Within r2SCAN+U, monoclinic Cs3PuO4(OH)2·H2O (P21/c) is found to have a mean Bader charge on cesium atoms of 0.89 e, a mean Bader charge on plutonium atoms of 2.74 e, a mean Bader charge on oxygen atoms of -1.11 e and a mean Bader charge on hydrogen atoms of 0.59 e.
Within DFT (r2SCAN), cubic BaGa4Sn12 (Im-3) is found to have a mean Bader charge on barium atoms of 1.32 e, a mean Bader charge on gallium atoms of -0.18 e and a mean Bader charge on tin atoms of -0.05 e.
monoclinic CaAgSn2Se4 (P2/m) was studied in r2SCAN+rVV10, where its mean Bader charge on silver atoms equals 0.39 e, its mean Bader charge on calcium atoms equals 1.47 e, its mean Bader charge on tin atoms equals 1.02 e and its mean Bader charge on selenium atoms equals -0.97 e.
Within DFT (r2SCAN), orthorhombic Y3IrB7 (Cmcm) is found to have a mean Bader charge on yttrium atoms of 1.62 e, a mean Bader charge on iridium atoms of -0.42 e and a mean Bader charge on boron atoms of -0.63 e.